First-principles data

Formula & Symmetry & System & Method & Remark & Result & expt. \\
\hline
ordered In0.375Al0.625P & Cm & - & PET-OMat-S (machine-learned potential) & - & Hill shear modulus 40.26 GPa; Young's modulus (Voigt–Reuss–Hill average) 102.0 GPa & - \\
Cu6WZr & Pmm2 & - & EAM (force field) & - & Hill shear modulus 36.29 GPa; Young's modulus (Voigt–Reuss–Hill average) 97.24 GPa & - \\
fcc Hf & - & - & PET-MAD-S 1.6 (machine-learned potential) & - & Hill shear modulus 27.69 GPa; Young's modulus (Voigt–Reuss–Hill average) 74.10 GPa; single-crystal elastic constant C11 85.87 GPa; single-crystal elastic constant C12 71.42 GPa; single-crystal elastic constant C44 61.86 GPa; Hill-averaged Poisson ratio 0.338 & Hf (P63/mmc): shear modulus = 55.8 GPa (polycrystal average from elastic constants), Young's modulus = 142.9 GPa (polycrystal average from elastic constants), Poisson's ratio = 0.26 (293 K) \\
Pt3Co3Fe2 & P4mm & - & EAM (force field) & - & Hill shear modulus 53.92 GPa; Young's modulus (Voigt–Reuss–Hill average) 148.1 GPa; single-crystal elastic constant C11 288.9 GPa; single-crystal elastic constant C12 167.7 GPa; single-crystal elastic constant C13 185.7 GPa; single-crystal elastic constant C33 184.8 GPa & - \\
Cd4SSeTe2 & Pm & - & DFT (PBE) & - & Hill shear modulus 14.21 GPa; Young's modulus (Voigt–Reuss–Hill average) 38.21 GPa & - \\
AlGaInP3 & P3m1 & - & SevenNet-0 (machine-learned potential) & - & Hill shear modulus 29.15 GPa; Young's modulus (Voigt–Reuss–Hill average) 76.90 GPa; single-crystal elastic constant C11 111.8 GPa; single-crystal elastic constant C12 50.09 GPa; single-crystal elastic constant C13 47.74 GPa; single-crystal elastic constant C33 122.5 GPa & - \\
Ti2CaBaO6 & Fm-3m & cell parameters taken from BaSrTi2O6 & MACE-MPA-0+D3(BJ) (machine-learned potential) & - & Hill shear modulus 106.0 GPa; Young's modulus (Voigt–Reuss–Hill average) 263.7 GPa; single-crystal elastic constant C11 300.8 GPa; single-crystal elastic constant C12 107.3 GPa; single-crystal elastic constant C44 112.7 GPa; Hill-averaged Poisson ratio 0.244 & - \\
zinc-blende CdSe & F-43m & - & RPBE & - & Hill shear modulus 14.82 GPa; Young's modulus (Voigt–Reuss–Hill average) 39.47 GPa; single-crystal elastic constant C11 50.80 GPa; single-crystal elastic constant C12 33.17 GPa; single-crystal elastic constant C44 20.99 GPa & CdSe (F-43m): Young's modulus = 53 GPa (film, on GaSb (211)B substrate, nanoindentation); CdSe (P63mc): shear modulus = 15.3 GPa \\
α-Sn & - & - & PET-OMAD-S (machine-learned potential) & - & Hill shear modulus 18.45 GPa; Young's modulus (Voigt–Reuss–Hill average) 48.27 GPa; single-crystal elastic constant C11 57.80 GPa; single-crystal elastic constant C12 33.85 GPa; single-crystal elastic constant C44 24.66 GPa; Hill-averaged Poisson ratio 0.308 & C11 = 69 GPa (gray tin, 300 K), C12 = 29 GPa (diamond), C44 = 36 GPa (gray tin (α), single crystal); Sn (I41/amd): shear modulus = 18.4 GPa (cast); Sn (beta (white tin), I41/amd): Poisson's ratio = 0.33; Sn (β, I41/amd): Young's modulus = 50 GPa (298 K) \\
PbTlBr3 & Pm-3m & - & MACE-MPA-0 (machine-learned potential) & - & Hill shear modulus 5.97 GPa; Young's modulus (Voigt–Reuss–Hill average) 16.36 GPa; single-crystal elastic constant C11 48.28 GPa; single-crystal elastic constant C12 7.44 GPa; single-crystal elastic constant C44 1.73 GPa; Hill-averaged Poisson ratio 0.370 & - \\
PdNiSi4 & R-3m & - & MACE-MPA-0 (machine-learned potential) & doubtful: it relaxed to a cell whose proportions differ from the given one's by over 8% & Hill shear modulus 31.36 GPa; Young's modulus (Voigt–Reuss–Hill average) 87.84 GPa; single-crystal elastic constant C11 171.2 GPa; single-crystal elastic constant C12 116.2 GPa; single-crystal elastic constant C13 141.1 GPa; single-crystal elastic constant C33 218.1 GPa & - \\
CoFeB2 & Pmn2_1 & - & PET-OMat-S (machine-learned potential) & - & Hill shear modulus 139.8 GPa; Young's modulus (Voigt–Reuss–Hill average) 358.7 GPa & - \\
InScYN3 & P3m1 & - & PET-OMat-S (machine-learned potential) & - & Hill shear modulus 91.63 GPa; Young's modulus (Voigt–Reuss–Hill average) 231.3 GPa; single-crystal elastic constant C11 315.8 GPa; single-crystal elastic constant C12 99.36 GPa; single-crystal elastic constant C13 80.85 GPa; single-crystal elastic constant C33 306.1 GPa & - \\
ordered In0.5Ga0.5Sb & P3m1 & - & PET-MAD-S 1.6 (machine-learned potential) & - & Hill shear modulus 24.47 GPa; Young's modulus (Voigt–Reuss–Hill average) 62.00 GPa; single-crystal elastic constant C11 78.74 GPa; single-crystal elastic constant C12 30.03 GPa; single-crystal elastic constant C13 21.66 GPa; single-crystal elastic constant C33 95.35 GPa & - \\
ScInN2 & Pna21 & - & PET-MAD-S 1.6+D3(BJ) (machine-learned potential) & - & Hill shear modulus 45.93 GPa; Young's modulus (Voigt–Reuss–Hill average) 123.6 GPa; energy per atom referenced to the R-3m structure 90.82 meV/atom; Hill-averaged Poisson ratio 0.346; polycrystalline longitudinal elastic wave velocity vl 6.087 km/s; transverse wave speed cT in a polycrystalline solid 2.955 km/s & - \\
SnNbC2 & R3m & - & PET-OMAD-S (machine-learned potential) & - & Hill shear modulus 47.93 GPa; Young's modulus (Voigt–Reuss–Hill average) 130.6 GPa; single-crystal elastic constant C11 252.1 GPa; single-crystal elastic constant C12 116.9 GPa; single-crystal elastic constant C13 102.9 GPa; single-crystal elastic constant C33 268.4 GPa & - \\